Calculated properties

* tetragonal nickel aluminum gallium arsenide (Ni10AlGaAs2) in I4/mmm: PBEsol polycrystalline longitudinal elastic wave velocity vl 6.085 km/s, isotropic aggregate VS 3.231 km/s, elastic Debye temperature θD 472.6 K
* tetragonal beryllium cadmium mercury telluride (BeCdHg2Te4) in I-4: PBEsol polycrystalline longitudinal elastic wave velocity vl 3.176 km/s, isotropic aggregate VS 1.623 km/s, elastic Debye temperature θD 172.7 K